Simulation summary

r²SCAN+rVV10 predicts that a surface Rh atom (bonded to 9 Rh, and to Cl of the adsorbate; 0.1 Å above the adsorbate-free surface's top heavy atom) beside intact adsorbed SiMe3Cl on clean (111) surface of rhodium (adsorbed at an areal density of 1.01/nm²) (remark: at best metastable, as a reacted form is lower) has a smallest bond length d(Rh–Rh) of 2.69 Å, a longest Rh-Rh bond distance of 2.71 Å and a r(Rh_surf–Cl_ads) of 2.49 Å.